Simulation summary

When the aqueous cleavage of the Sn-O bond of Sn(OH)3-OSn(OH)2CH3 (a cluster model of a tin-oxo resist) by H2O2 (keeping its O-O bond) (3 further explicit waters, etchant at 1 mol/L, a path on which the metal first binds the new group) is calculated with r2SCAN-D4/SMD//B3LYP-D4 (remark: this method missed its lab check; includes the metal's uptake of water; the metal may hold too few waters; forms with a further bridge, which can be much lower, were left out), the Gibbs energy of the reactant complex relative to the separated reactants (25 °C) is -67.4 kJ/mol, the Gibbs energy of the first transition state relative to the separated reactants (Sn-O forms, 25 °C) is -35.4 kJ/mol, the Gibbs energy of the first intermediate relative to the separated reactants (with the bond whole and a new group other than water on the metal, 25 °C) is -61.3 kJ/mol, the Gibbs energy of the second intermediate relative to the separated reactants (with the bond whole and a new group other than water on the metal, 25 °C) is -63.2 kJ/mol, the Gibbs energy of the third transition state relative to the separated reactants (Sn-O breaks, 25 °C) is -23.7 kJ/mol and the Gibbs energy of the product complex relative to the separated reactants (25 °C) is -48.8 kJ/mol.
When the cleavage of the Ga–N bond by H3PO4 in water for the GaF2(H2O)-NHGa(OH)2(H2O) cluster model of GaN (pathway with the entering group first bound to the metal, at 1 M etchant with 3 more explicit waters) is calculated with PBE0-D3(BJ)/SMD//B3LYP-D4 (remark: this method missed its lab check; includes the metal's uptake of water; the metal may hold too few waters; forms with a further bridge, which can be much lower, were left out), the Gibbs energy of the reactant complex relative to the separated reactants (25 °C) is -26.3 kJ/mol, the Gibbs energy of the first transition state relative to the separated reactants (Ga-O forms, 25 °C) is -14.6 kJ/mol, the Gibbs energy of the intermediate relative to the separated reactants (with the bond whole and a new group other than water on the metal, 25 °C) is -38.1 kJ/mol, the Gibbs energy of the second transition state relative to the separated reactants (Ga-N breaks and 2 H transfers, 25 °C) is 24.1 kJ/mol and the Gibbs energy of the product complex relative to the separated reactants (25 °C) is -66.1 kJ/mol.
When the aqueous oxidation of the Ge-Ge bond of Ge(OGeH3)2(GeH3)-GeH3 (a cluster model of germanium under its native oxide) by H2O2 (3 extra explicit H2O, [etchant] = 1 M, multistep oxidation pathway) is calculated with LC-ωPBE-D3(BJ)/SMD//B3LYP-D4 (remark: this method missed its lab check), the Gibbs energy of the reactant complex relative to the separated reactants (25 °C) is 19.2 kJ/mol, the Gibbs energy of the intermediate relative to the separated reactants (adduct, 25 °C) is 88.6 kJ/mol, the Gibbs energy of the second transition state relative to the separated reactants (Ge-O forms, Ge-Ge breaks and O-O breaks, 25 °C) is 150.6 kJ/mol and the Gibbs energy of the product complex relative to the separated reactants (25 °C) is -364.1 kJ/mol.
When the SiH2(SiH3)-H + H2SO5 reaction (aqueous Si-H oxidation, cluster model of Si) (extra explicit H2O: 3, etchant: 1 M and preassociated, oxidation: single-step) is calculated with DLPNO-CCSD(T)/CBS//B3LYP-D4 plus ωB97M-V/SMD solvation (remark: this method missed its lab check), the Gibbs energy of the reactant complex relative to the separated reactants (25 °C) is 33.3 kJ/mol, the Gibbs energy of the transition state relative to the separated reactants (Si-O forms, H-O forms, Si-H breaks, O-O breaks and H transfer, 25 °C) is 114.5 kJ/mol and the Gibbs energy of the product complex relative to the separated reactants (25 °C) is -410.9 kJ/mol.
We ran ωB97M-V/C-PCM//B3LYP-D4 on the scission by aqueous OH⁻ of the Zr–N bond in a ZrF3-NH2 cluster modeling the oxidized surface of zirconium nitride (1 M etchant, +3 explicit H2O, hydrolytic cleavage) (remark: this method missed its lab check; includes the metal's uptake of water; the metal may hold too few waters) and found that its Gibbs energy of the reactant complex relative to the separated reactants (25 °C) is -231.9 kJ/mol, its Gibbs energy of the transition state relative to the separated reactants (Zr-N breaks, 25 °C) is -172.2 kJ/mol and its Gibbs energy of the product complex relative to the separated reactants (25 °C) is -219.1 kJ/mol.
When the cleavage of the Sn–O bond of the tin silicate cluster model Sn(OH)3-OSi(OH)3 by HF2⁻ in water (pathway with the entering group first bound to the metal, at 1 M etchant with 3 more explicit waters) is calculated with ωB97M-V/C-PCM//B3LYP-D4 (remark: this method missed its lab check; includes the metal's uptake of water; the metal may hold too few waters; forms with a further bridge, which can be much lower, were left out), the Gibbs energy of the reactant complex relative to the separated reactants (25 °C) is -62.9 kJ/mol, the Gibbs energy of the second transition state relative to the separated reactants (Sn-F forms and 2 H transfers, 25 °C) is -52.4 kJ/mol, the Gibbs energy of the second intermediate relative to the separated reactants (with the bond whole and a new group other than water on the metal, 25 °C) is -96.9 kJ/mol and the Gibbs energy of the third transition state relative to the separated reactants (Sn-O breaks, 25 °C) is -67.9 kJ/mol.
We ran ωB97M-V/SMD//B3LYP-D4 on the aqueous cleavage of the In-O bond of In(OH)F(H2O)-OIn(OH)2(H2O) (a cluster model of In2O3) by water (3 further explicit waters, in pure water, hydrolysis) (remark: this method missed its lab check; includes the metal's uptake of water; the metal may hold too few waters; forms with a further bridge, which can be much lower, were left out) and found that its Gibbs energy of the reactant complex relative to the separated reactants (25 °C) is -61.5 kJ/mol, its Gibbs energy of the transition state relative to the separated reactants (In-O breaks, 25 °C) is -23.7 kJ/mol and its Gibbs energy of the product complex relative to the separated reactants (25 °C) is -32.9 kJ/mol.
When the aqueous cleavage of the Ge-Ge bond of GeH3-GeH3 (a cluster model of germanium) by water (helped by NH3) (3 further explicit waters, etchant at 1 mol/L, direct path with no adduct) is calculated with ωB97M-V/C-PCM//B3LYP-D4 (remark: this method missed its lab check), the Gibbs energy of the reactant complex relative to the separated reactants (25 °C) is 38.7 kJ/mol, the Gibbs energy of the first transition state relative to the separated reactants (Ge-O forms, Ge-Ge breaks and H transfer, 25 °C) is 126.5 kJ/mol, the Gibbs energy of the intermediate relative to the separated reactants (with the bond broken and a new group on the center, 25 °C) is 116.9 kJ/mol, the Gibbs energy of the second transition state relative to the separated reactants (H transfer, 25 °C) is 138.9 kJ/mol and the Gibbs energy of the product complex relative to the separated reactants (25 °C) is 46.9 kJ/mol.
We ran LC-ωPBE-D3(BJ)/SMD//B3LYP-D4 on the B(OH)2-OSi(OH)3 + H3PO4 reaction in water (B–O cleavage, borosilicate glass cluster model) (+1 explicit H2O, [etchant] = 1 M, associative route) (remark: this method missed its lab check) and found that its Gibbs energy of the reactant complex relative to the separated reactants (25 °C) is 8.1 kJ/mol, its Gibbs energy of the first transition state relative to the separated reactants (B-O forms, 25 °C) is 41.5 kJ/mol, its Gibbs energy of the intermediate relative to the separated reactants (adduct, 25 °C) is 34.7 kJ/mol, its Gibbs energy of the second transition state relative to the separated reactants (B-O breaks and H transfer, 25 °C) is 45.4 kJ/mol and its Gibbs energy of the product complex relative to the separated reactants (25 °C) is 20.6 kJ/mol.
We ran PBE0-D3(BJ)/SMD//B3LYP-D4 on the Si–Si cleavage step in silicon wet etching by aqueous HF with H3O⁺ (cluster model SiF3-SiH3) (3 extra explicit H2O, [preassociated etchant] = 1 M, associative mechanism) (remark: this method missed its lab check) and found that its Gibbs energy of the reactant complex relative to the separated reactants (25 °C) is 32.7 kJ/mol, its Gibbs energy of the first transition state relative to the separated reactants (Si-F forms and H transfer, 25 °C) is 41.5 kJ/mol, its Gibbs energy of the intermediate relative to the separated reactants (adduct, 25 °C) is 42.6 kJ/mol, its Gibbs energy of the second transition state relative to the separated reactants (Si-Si breaks and H transfer, 25 °C) is 142.3 kJ/mol and its Gibbs energy of the product complex relative to the separated reactants (25 °C) is -59.0 kJ/mol.
When the Si–O bond-breaking reaction of the SiO2 model cluster Si(OSiH3)(OH)2-OH with HF and HCl in water (3 extra explicit H2O, [preassociated etchant] = 1 M, associative mechanism) is calculated with ωB97M-V/SMD//B3LYP-D4 (remark: this method missed its lab check), the Gibbs energy of the reactant complex relative to the separated reactants (25 °C) is 14.6 kJ/mol, the Gibbs energy of the first transition state relative to the separated reactants (Si-F forms and 3 H transfers, 25 °C) is 56.1 kJ/mol, the Gibbs energy of the first intermediate relative to the separated reactants (adduct, 25 °C) is 16.8 kJ/mol, the Gibbs energy of the second intermediate relative to the separated reactants (adduct, 25 °C) is 15.1 kJ/mol, the Gibbs energy of the second transition state relative to the separated reactants (Si-O breaks, 25 °C) is 18.8 kJ/mol and the Gibbs energy of the product complex relative to the separated reactants (25 °C) is -11.9 kJ/mol.
When the aqueous oxidation of the Si-H bond of Si(SiH3)2(OH)-H (a cluster model of silicon) by ClO⁻ (3 further explicit waters, etchant at 1 mol/L, multistep oxidation) is calculated with PBE0-D3(BJ)/SMD//B3LYP-D4 (remark: this method missed its lab check), the Gibbs energy of the reactant complex relative to the separated reactants (25 °C) is 12.9 kJ/mol, the Gibbs energy of the first transition state relative to the separated reactants (Si-O forms, 25 °C) is 35.8 kJ/mol, the Gibbs energy of the intermediate relative to the separated reactants (adduct, 25 °C) is 29.3 kJ/mol, the Gibbs energy of the second transition state relative to the separated reactants (H-O forms, Si-H breaks and O-Cl breaks, 25 °C) is 54.8 kJ/mol and the Gibbs energy of the product complex relative to the separated reactants (25 °C) is -400.8 kJ/mol.
We ran ωB97M-V/SMD//B3LYP-D4 on the aqueous peroxyacetic-acid/HF oxidation of the Ge-Si bond in Ge(SiH3)2(OH)-SiH3 (a SiGe cluster model) (extra explicit H2O: 3, etchant: 1 M and preassociated, oxidation: single-step) (remark: this method missed its lab check) and found that its Gibbs energy of the reactant complex relative to the separated reactants (25 °C) is 16.4 kJ/mol, its Gibbs energy of the transition state relative to the separated reactants (Ge-O forms, Si-O forms, Ge-Si breaks, O-O breaks and H transfer, 25 °C) is 71.9 kJ/mol and its Gibbs energy of the product complex relative to the separated reactants (25 °C) is -431.6 kJ/mol.
When the aqueous scission of the scandium–oxygen bond in ScCl2(H2O)-OSc(OH)2(H2O) (a molecular model for Sc2O3) by HF in the presence of H3O⁺ (explicit solvation by 3 extra waters, 1 molar etchant in preassociated form, bond from metal to entering group formed first) is calculated with PBE0-D3(BJ)/SMD//B3LYP-D4 (remark: this method missed its lab check; includes the metal's uptake of water; the metal may hold too few waters; forms with a further bridge, which can be much lower, were left out), the Gibbs energy of the reactant complex relative to the separated reactants (25 °C) is -148.5 kJ/mol, the Gibbs energy of the first transition state relative to the separated reactants (Sc-F forms, 25 °C) is -112.8 kJ/mol, the Gibbs energy of the intermediate relative to the separated reactants (with the bond whole and a new group other than water on the metal, 25 °C) is -167.9 kJ/mol, the Gibbs energy of the second transition state relative to the separated reactants (Sc-O breaks, 25 °C) is -121.9 kJ/mol and the Gibbs energy of the product complex relative to the separated reactants (25 °C) is -160.1 kJ/mol.
We ran PBE0-D3(BJ)/SMD//B3LYP-D4 on the aqueous cleavage of the Ge-Ge bond of Ge(GeH3)(OH)2-GeH3 (a cluster model of germanium) by HF2⁻ (1 further explicit water, etchant at 1 mol/L, associative path) (remark: this method missed its lab check; with so few waters the separated reactants lie too high, so the etchant seems too reactive) and found that its Gibbs energy of the reactant complex relative to the separated reactants (25 °C) is 15.5 kJ/mol, its Gibbs energy of the first transition state relative to the separated reactants (Ge-F forms, 25 °C) is 60.0 kJ/mol, its Gibbs energy of the first intermediate relative to the separated reactants (adduct, 25 °C) is 41.6 kJ/mol, its Gibbs energy of the second transition state relative to the separated reactants (Ge-Ge breaks, 25 °C) is 112.9 kJ/mol, its Gibbs energy of the second intermediate relative to the separated reactants (with the bond broken and a new group on the center, 25 °C) is 110.8 kJ/mol and its Gibbs energy of the third transition state relative to the separated reactants (2 H transfers, 25 °C) is 112.3 kJ/mol.
When aq. H2O2 oxidation of Cd(OH)(H2O)2-SH (Cd-S bond, CdS cluster model) (3 extra explicit H2O, [etchant] = 1 M, multistep oxidation pathway) is calculated with ωB97M-V/C-PCM//B3LYP-D4 (remark: this method missed its lab check; includes the metal's uptake of water; the metal may hold too few waters), the Gibbs energy of the reactant complex relative to the separated reactants (25 °C) is -15.8 kJ/mol, the Gibbs energy of the first transition state relative to the separated reactants (Cd-O forms and Cd-O breaks, 25 °C) is 3.3 kJ/mol, the Gibbs energy of the intermediate relative to the separated reactants (with the bond whole and a new group other than water on the metal, 25 °C) is -16.8 kJ/mol and the Gibbs energy of the product complex relative to the separated reactants (25 °C) is -160.4 kJ/mol.
When the aqueous cleavage of the Si-O bond of Si(OH)2-O in the ring Si(OH)2O(SiH2O)3 (a cluster model of SiO2) by HO2⁻ (keeping its O-O bond) (3 further explicit waters, etchant at 1 mol/L, associative path) is calculated with LC-ωPBE-D3(BJ)/SMD//B3LYP-D4 (remark: this method missed its lab check), the Gibbs energy of the reactant complex relative to the separated reactants (25 °C) is -18.5 kJ/mol, the Gibbs energy of the first transition state relative to the separated reactants (Si-O forms, 25 °C) is 31.0 kJ/mol, the Gibbs energy of the intermediate relative to the separated reactants (adduct, 25 °C) is 5.5 kJ/mol, the Gibbs energy of the second transition state relative to the separated reactants (Si-O breaks, 25 °C) is 44.2 kJ/mol and the Gibbs energy of the product complex relative to the separated reactants (25 °C) is 2.8 kJ/mol.
We ran LC-ωPBE-D3(BJ)/SMD//B3LYP-D4 on the rupture of the Si–N bond of Si(NHSiH3)2(NH2)-NHSiH3 (a molecular model of silicon nitride) by the OH⁻ anion together with the N(CH3)4⁺ cation in water (3 extra explicit H2O, [preassociated etchant] = 1 M, associative mechanism) (remark: this method missed its lab check) and found that its Gibbs energy of the reactant complex relative to the separated reactants (25 °C) is 25.5 kJ/mol, its Gibbs energy of the first transition state relative to the separated reactants (Si-O forms, 25 °C) is 47.5 kJ/mol, its Gibbs energy of the first intermediate relative to the separated reactants (adduct, 25 °C) is 24.9 kJ/mol, its Gibbs energy of the second transition state relative to the separated reactants (H transfer, 25 °C) is 41.4 kJ/mol, its Gibbs energy of the second intermediate relative to the separated reactants (adduct, 25 °C) is 42.2 kJ/mol and its Gibbs energy of the product complex relative to the separated reactants (25 °C) is -27.6 kJ/mol.
We ran PBE0-D3(BJ)/SMD//B3LYP-D4 on the aqueous cleavage of the Si-Si bond of SiH2F-SiH3 (a cluster model of silicon) by HF with H3O⁺ (3 further explicit waters, etchant at 1 mol/L, its parts already together, associative path) (remark: this method missed its lab check) and found that its Gibbs energy of the reactant complex relative to the separated reactants (25 °C) is 31.5 kJ/mol, its Gibbs energy of the intermediate relative to the separated reactants (adduct, 25 °C) is 47.0 kJ/mol, its Gibbs energy of the second transition state relative to the separated reactants (Si-Si breaks and H transfer, 25 °C) is 119.7 kJ/mol and its Gibbs energy of the product complex relative to the separated reactants (25 °C) is -67.5 kJ/mol.
When aq. H2O2 oxidation of SiH2(GeH3)-GeH3 (Si-Ge bond, SiGe cluster model) (4 extra explicit waters, c(etchant) = 1 mol/L, oxidation in one step) is calculated with PBE0-D3(BJ)/SMD//B3LYP-D4 (remark: this method missed its lab check), the Gibbs energy of the reactant complex relative to the separated reactants (25 °C) is 24.1 kJ/mol, the Gibbs energy of the transition state relative to the separated reactants (Si-O forms, Ge-O forms, Si-Ge breaks, O-O breaks and 4 H transfers, 25 °C) is 112.8 kJ/mol and the Gibbs energy of the product complex relative to the separated reactants (25 °C) is -382.3 kJ/mol.
When hydrated OH⁻ cleaving the Ge-Ge bond of Ge(OGeH3)(GeH3)2-GeH3, a cluster model of Ge under its native oxide (3 additional explicit water molecules, 1 M etchant, direct pathway without adduct formation) is calculated with ωB97M-V/SMD//B3LYP-D4 (remark: this method missed its lab check), the Gibbs energy of the reactant complex relative to the separated reactants (25 °C) is 29.9 kJ/mol, the Gibbs energy of the second transition state relative to the separated reactants (H transfer, 25 °C) is 82.7 kJ/mol and the Gibbs energy of the product complex relative to the separated reactants (25 °C) is 17.8 kJ/mol.
When H3O⁺-assisted hydrolysis of GaCl2(H2O)–OGa(OH)2(H2O) (a cluster mimicking Ga2O3) at the Ga–O bond in water (1 M etchant, +3 explicit H2O, hydrolytic cleavage) is calculated with r2SCAN-D4/SMD//B3LYP-D4 (remark: this method missed its lab check; includes the metal's uptake of water; the metal may hold too few waters; forms with a further bridge, which can be much lower, were left out), the Gibbs energy of the reactant complex relative to the separated reactants (25 °C) is -20.5 kJ/mol, the Gibbs energy of the transition state relative to the separated reactants (Ga-O breaks, 25 °C) is 2.0 kJ/mol and the Gibbs energy of the product complex relative to the separated reactants (25 °C) is -11.0 kJ/mol.
When Si-H oxidation in Si(SiH3)2F-H by H2O2 with F⁻ in water (Si cluster model) (3 extra explicit H2O, preassociated etchant at 1 mol/L, multistep oxidation) is calculated with r2SCAN-D4/SMD//B3LYP-D4 (remark: this method missed its lab check), the Gibbs energy of the reactant complex relative to the separated reactants (25 °C) is 17.3 kJ/mol, the Gibbs energy of the intermediate relative to the separated reactants (adduct, 25 °C) is 12.5 kJ/mol, the Gibbs energy of the second transition state relative to the separated reactants (H-O forms, Si-H breaks, O-O breaks and H transfer, 25 °C) is 28.6 kJ/mol and the Gibbs energy of the product complex relative to the separated reactants (25 °C) is -436.0 kJ/mol.
When the aqueous cleavage of the Zr-O bond of Zr(OH)2F-OZr(OH)3 (a cluster model of ZrO2) by H2O2 (keeping its O-O bond) (3 further explicit waters, etchant at 1 mol/L, a path on which the metal first binds the new group) is calculated with LC-ωPBE-D3(BJ)/SMD//B3LYP-D4 (remark: this method missed its lab check; includes the metal's uptake of water; the metal may hold too few waters; forms with a further bridge, which can be much lower, were left out), the Gibbs energy of the reactant complex relative to the separated reactants (25 °C) is -72.7 kJ/mol, the Gibbs energy of the first transition state relative to the separated reactants (Zr-O forms, 25 °C) is -49.1 kJ/mol, the Gibbs energy of the first intermediate relative to the separated reactants (with the bond whole and a new group other than water on the metal, 25 °C) is -76.2 kJ/mol, the Gibbs energy of the second transition state relative to the separated reactants (H transfer, 25 °C) is -62.6 kJ/mol and the Gibbs energy of the third intermediate relative to the separated reactants (with the bond whole and a new group other than water on the metal, 25 °C) is -89.1 kJ/mol.
We ran ωB97M-V/C-PCM//B3LYP-D4 on aqueous-phase Si–H scission of SiH(OH)2-H by the OH⁻ ion (explicit solvation by 3 further H2O, 1 mol dm⁻³ etchant, by an associative mechanism) (remark: this method missed its lab check) and found that its Gibbs energy of the reactant complex relative to the separated reactants (25 °C) is -11.0 kJ/mol, its Gibbs energy of the first transition state relative to the separated reactants (Si-O forms, 25 °C) is 31.7 kJ/mol, its Gibbs energy of the first intermediate relative to the separated reactants (adduct, 25 °C) is -4.9 kJ/mol, its Gibbs energy of the second transition state relative to the separated reactants (Si-H breaks, 25 °C) is 33.1 kJ/mol, its Gibbs energy of the second intermediate relative to the separated reactants (with the bond broken and a new group on the center, 25 °C) is -10.4 kJ/mol and its Gibbs energy of the third transition state relative to the separated reactants (H transfer, 25 °C) is 0.1 kJ/mol.
When the aqueous cleavage of the Si-Ge bond of SiH(GeH3)2-GeH3 (a cluster model of SiGe) by OH⁻ with N(CH3)4⁺ (3 further explicit waters, etchant at 1 mol/L, its parts already together, associative path) is calculated with ωB97M-V/SMD//B3LYP-D4 (remark: this method missed its lab check), the Gibbs energy of the reactant complex relative to the separated reactants (25 °C) is 26.1 kJ/mol, the Gibbs energy of the first transition state relative to the separated reactants (Si-O forms, 25 °C) is 47.1 kJ/mol, the Gibbs energy of the first intermediate relative to the separated reactants (adduct, 25 °C) is 19.3 kJ/mol, the Gibbs energy of the second intermediate relative to the separated reactants (with the bond broken and a new group on the center, 25 °C) is 10.6 kJ/mol, the Gibbs energy of the third transition state relative to the separated reactants (H transfer, 25 °C) is 23.9 kJ/mol and the Gibbs energy of the product complex relative to the separated reactants (25 °C) is -50.5 kJ/mol.
We ran PBE0-D3(BJ)/SMD//B3LYP-D4 on oxidation of the Ge-H bond of Ge(GeH3)3-H (Ge cluster model) by H2O2(aq) with HF(aq) (extra explicit H2O: 3, etchant: 1 M and preassociated, oxidation: single-step) (remark: this method missed its lab check) and found that its Gibbs energy of the reactant complex relative to the separated reactants (25 °C) is 20.0 kJ/mol, its Gibbs energy of the transition state relative to the separated reactants (Ge-O forms, H-O forms, Ge-H breaks, O-O breaks and H transfer, 25 °C) is 108.6 kJ/mol and its Gibbs energy of the product complex relative to the separated reactants (25 °C) is -339.6 kJ/mol.
We ran ωB97M-V/SMD//B3LYP-D4 on the Si-Si bond-cleavage reaction of Si(NH2)3-SiH3 with HF2⁻ in aqueous medium (Si-rich silicon nitride cluster model) (explicit solvation by 3 further H2O, 1 mol dm⁻³ etchant, by an associative mechanism) (remark: this method missed its lab check) and found that its Gibbs energy of the reactant complex relative to the separated reactants (25 °C) is 25.7 kJ/mol, its Gibbs energy of the first transition state relative to the separated reactants (Si-F forms, 25 °C) is 30.0 kJ/mol, its Gibbs energy of the first intermediate relative to the separated reactants (adduct, 25 °C) is -22.9 kJ/mol, its Gibbs energy of the second transition state relative to the separated reactants (Si-F forms, 25 °C) is 39.2 kJ/mol, its Gibbs energy of the second intermediate relative to the separated reactants (adduct, 25 °C) is 4.8 kJ/mol and its Gibbs energy of the third transition state relative to the separated reactants (Si-Si breaks, 25 °C) is 26.9 kJ/mol.
We ran LC-ωPBE-D3(BJ)/SMD//B3LYP-D4 on the aqueous cleavage of the Si-O bond of Si(CH3)2-O in the ring Si(CH3)2O(SiH2O) (a cluster model of a low-k organosilicate) by water (helped by H3PO4) (3 further explicit waters, etchant at 1 mol/L, associative path) (remark: this method missed its lab check) and found that its Gibbs energy of the reactant complex relative to the separated reactants (25 °C) is 21.8 kJ/mol, its Gibbs energy of the intermediate relative to the separated reactants (adduct, 25 °C) is 36.3 kJ/mol and its Gibbs energy of the second transition state relative to the separated reactants (Si-O breaks and 2 H transfers, 25 °C) is 43.5 kJ/mol.
When the attack of HF2⁻ on SiF3-OZr(OH)3 (a cluster representing zirconium silicate) that breaks the Si–O bond in water (explicit solvation by 3 further H2O, 1 mol dm⁻³ etchant, by an associative mechanism) is calculated with ωB97M-V/SMD//B3LYP-D4 (remark: this method missed its lab check; includes the metal's uptake of water; the metal may hold too few waters; forms with a further bridge, which can be much lower, were left out), the Gibbs energy of the reactant complex relative to the separated reactants (25 °C) is -38.6 kJ/mol, the Gibbs energy of the first transition state relative to the separated reactants (Si-F forms, 25 °C) is -31.8 kJ/mol, the Gibbs energy of the first intermediate relative to the separated reactants (adduct, 25 °C) is -69.3 kJ/mol, the Gibbs energy of the second transition state relative to the separated reactants (H transfer, 25 °C) is -42.4 kJ/mol, the Gibbs energy of the second intermediate relative to the separated reactants (adduct, 25 °C) is -52.5 kJ/mol and the Gibbs energy of the third transition state relative to the separated reactants (Si-F forms, 25 °C) is -32.0 kJ/mol.
When the aqueous cleavage of the Si-N bond of SiH(OH)2-NHSiH3 (a cluster model of silicon nitride) by HF with H3O⁺ (3 further explicit waters, etchant at 1 mol/L, its parts already together, associative path) is calculated with r2SCAN-D4/SMD//B3LYP-D4 (remark: this method missed its lab check), the Gibbs energy of the reactant complex relative to the separated reactants (25 °C) is 12.4 kJ/mol.
We ran PBE0-D3(BJ)/SMD//B3LYP-D4 on H3O⁺-assisted hydrolysis of AlCl2(H2O)–OAl(OH)2(H2O) (a cluster mimicking Al2O3) at the Al–O bond in water (1 M etchant, +3 explicit H2O, hydrolytic cleavage) (remark: this method missed its lab check; includes the metal's uptake of water; the metal may hold too few waters; forms with a further bridge, which can be much lower, were left out) and found that its Gibbs energy of the reactant complex relative to the separated reactants (25 °C) is -32.4 kJ/mol, its Gibbs energy of the transition state relative to the separated reactants (Al-O breaks, 25 °C) is -2.3 kJ/mol and its Gibbs energy of the product complex relative to the separated reactants (25 °C) is -16.8 kJ/mol.